Within rev-vdW-DF2, C49-TiSi2(021), Si-terminated, with one Si at 5.1 Å depth replaced by Mg (a shortest, c intermediate, b longest axis) (remark: the real surface would probably be partly covered by its own adatoms) is found to have a height h of Mg above the top atoms of the bare surface of -5.08 Å, a displacement Δr of Mg from its nominal lattice site of 0.03 Å, a Mg–Si nearest-neighbour distance of 2.59 Å, a Mg–Ti nearest-neighbour distance of 2.74 Å, a Bader effective charge of Mg of 1.43 e and a largest host-lattice atomic displacement u_max of 0.13 Å.